* Pb4SnS5 (space group Immm), (010) surface, 5.8 Å film: DFT (r2SCAN) average nearest-neighbour interatomic distance 2.635 Å, film thickness t from the outermost nuclear positions 2.988 Å, smallest interatomic separation 2.554 Å
* FeNi, slab cut parallel to the (001) plane, ~8 Å thick ({311} of the parent cubic lattice), outermost Fe replaced by Mn: DFT-PBEsol net magnetization 1.90 Bohr magnetons per atom
* BeS3Zn2 (space group P3m1), (11-20) face, 3.7 Å thick film: DFT-PBEsol ionization potential (IP) 6.38 eV
* MoS4Ti (space group P-6m2), H_i^×, calculated in a cell of 24 atoms: PBE+D3(BJ) electronic DOS in a window of about ±0.4 eV centered on the Fermi energy 0.240 states/eV per atom
* NbSe2 (niobium diselenide), isolated sheet, with +2.4% equibiaxial strain applied in the sheet plane: DFT-PBE (remark: doubtful) electronic DOS in a window of about ±0.4 eV centered on the Fermi energy 0.710 states/eV per atom
* rutile GeO2 (space group P42/mnm), (001) surface, 5.8 Å film: DFT-PBE CBM depth below vacuum 5.83 eV
* ordered NiGe0.25Si0.75 (space group R3), Pb_Ge, 1 out of 4: DFT-PBEsol lattice parameter a 6.401 Å, c lattice constant 8.046 Å, mean dopant-site bond length (CN = 7) 2.621 Å, relative change in volume per atom 3.181 %
* Au6Cu (space group R-3m), (11-20) face, 5.8 Å thick film: PET-MAD-S 1.6 (machine-learned potential) surface energy 1.11 J/m²
* eta-AuSn4 (space group Ccce): r2SCAN+rVV10 electronic DOS in a window of about ±0.2 eV centered on the Fermi energy 0.411 states/eV per atom
* AlSi3Ti4 (space group I4/mmm), Ta_Ti, Ta doping level: 6.25%: DFT-PBEsol electronic DOS in a window of about ±0.4 eV centered on the Fermi energy 0.614 states/eV per atom
* AgSe2Tl (space group R3m), (11-20) face, 6.5 Å thick film: DFT-PBEsol surface energy 0.28 J/m²
* CHf2N2Zr (space group C2): DFT-PBE formation energy from the elements -1.50 eV atom⁻¹